Computed values

FeMnNi3Pd3 (P-4m2) was studied in PET-OMat-S (machine-learned potential), where its elastic constant C44 equals 95.09 GPa.
Within SevenNet-0 (machine-learned potential), C2CrTa (R-3m) is found to have an elastic constant C44 of 112.7 GPa, a Poisson's ratio (Hill average) of 0.337, a longitudinal speed of sound in a polycrystal of 5.965 km/s, a transverse speed of sound in a polycrystal of 2.961 km/s and an elastic Debye temperature of 458.7 K.
Within MACE-MPA-0 (machine-learned potential), Au8O3S (P-42m) is found to have an elastic constant C44 of 4.58 GPa.
GaIn2N3 (I-4m2) was studied in PBE+D3(BJ), where its elastic constant C44 equals 88.56 GPa, its Poisson's ratio (Hill average) equals 0.309, its Vickers hardness (empirical estimate) equals 9.297 GPa, its longitudinal speed of sound in a polycrystal equals 5.835 km/s, its transverse speed of sound in a polycrystal equals 3.065 km/s and its elastic Debye temperature equals 419.3 K.